gaseous SiH(OMe), name: hydrido(methoxo)silicon by binary-encounter-Bethe (BEB) theory on G0W0 levels//ωB97X-D3(BJ) (remark: not checked against measurements) -> total EI cross section (10 eV) 0.211 Å², total EI cross section (12 eV) 0.698 Å², total EI cross section (15 eV) 1.73 Å², total EI cross section (20 eV) 3.65 Å², total EI cross section (30 eV) 6.33 Å², total EI cross section (50 eV) 8.33 Å²
gaseous SnCl(NMe2), name: chloro(dimethylamido)tin by binary-encounter-Bethe (BEB) theory on G0W0 levels//ωB97X-D3(BJ) (remark: not checked against measurements) -> total EI cross section (10 eV) 0.295 Å², total EI cross section (12 eV) 1.22 Å², total EI cross section (15 eV) 3.35 Å², total EI cross section (20 eV) 7.23 Å², total EI cross section (30 eV) 12.4 Å², total EI cross section (50 eV) 16.0 Å²
gaseous RhI(CO)3, name: tricarbonyliodorhodium by binary-encounter-Bethe (BEB) theory on G0W0 levels//ωB97X-D3(BJ) (remark: not checked against measurements) -> total EI cross section (10 eV) 0.626 Å², total EI cross section (12 eV) 2.23 Å², total EI cross section (15 eV) 4.65 Å², total EI cross section (20 eV) 8.40 Å², total EI cross section (30 eV) 14.3 Å², total EI cross section (50 eV) 19.0 Å²
gaseous AlCl2(OH2), name: aquadichloroaluminium by binary-encounter-Bethe (BEB) theory on G0W0 levels//ωB97X-D3(BJ) (remark: not checked against measurements) -> total EI cross section (10 eV) 0.342 Å², total EI cross section (12 eV) 0.756 Å², total EI cross section (15 eV) 2.62 Å², total EI cross section (20 eV) 5.58 Å², total EI cross section (30 eV) 9.41 Å², total EI cross section (50 eV) 12.2 Å²
gaseous GeH2, name: germylene by binary-encounter-Bethe (BEB) theory on G0W0 levels//ωB97X-D3(BJ) (remark: not checked against measurements) -> total EI cross section (10 eV) 0.126 Å², total EI cross section (12 eV) 0.666 Å², total EI cross section (15 eV) 1.70 Å², total EI cross section (20 eV) 3.03 Å², total EI cross section (30 eV) 4.52 Å², total EI cross section (50 eV) 5.17 Å²
gaseous Co(CF3)(CO)3, name: tricarbonyl(trifluoromethyl)cobalt by binary-encounter-Bethe (BEB) theory on Hartree-Fock orbitals with an ωB97M-V threshold (remark: not checked against measurements; its ionization threshold is unsure; a ground state's spin is unsure) -> total EI cross section (10 eV) 0.107 Å², total EI cross section (12 eV) 0.262 Å², total EI cross section (15 eV) 0.699 Å², total EI cross section (20 eV) 2.01 Å², total EI cross section (30 eV) 6.35 Å², total EI cross section (50 eV) 11.3 Å²
gaseous Ta(SiH3)Cl4, name: tetrachloro(silyl)tantalum by binary-encounter-Bethe (BEB) theory on G0W0 levels//ωB97X-D3(BJ) (remark: not checked against measurements) -> total EI cross section (10 eV) 0.0530 Å², total EI cross section (12 eV) 0.470 Å², total EI cross section (15 eV) 3.39 Å², total EI cross section (20 eV) 9.34 Å², total EI cross section (30 eV) 16.8 Å², total EI cross section (50 eV) 22.1 Å²
gaseous GaCl(NMe2)2, name: chlorobis(dimethylamido)gallium by binary-encounter-Bethe (BEB) theory on G0W0 levels//ωB97X-D3(BJ) (remark: not checked against measurements) -> total EI cross section (10 eV) 0.406 Å², total EI cross section (12 eV) 1.15 Å², total EI cross section (15 eV) 3.45 Å², total EI cross section (20 eV) 8.56 Å², total EI cross section (30 eV) 15.9 Å², total EI cross section (50 eV) 21.9 Å²
gaseous cyclohexene by binary-encounter-Bethe (BEB) theory on G0W0 levels//ωB97X-D3(BJ) (remark: not checked against measurements) -> total EI cross section (10 eV) 0.118 Å², total EI cross section (12 eV) 0.586 Å², total EI cross section (15 eV) 2.23 Å², total EI cross section (20 eV) 5.83 Å², total EI cross section (30 eV) 11.2 Å², total EI cross section (50 eV) 15.4 Å²